| Compound | Symmetry | Method | G [GPa] | Young's modulus E [GPa] |
|---|---|---|---|---|
| Mg2Mn3O8 | P63mc | r²SCAN+U | 74 | 192 |
| Pd3Zr | Pm-3m | r2SCAN | 82 | 214 |
| CuNSr | Pnma | r2SCAN | 37 | 95 |
| C3Ca2MgO9 | P31c | r²SCAN+rVV10 | 29 | 80 |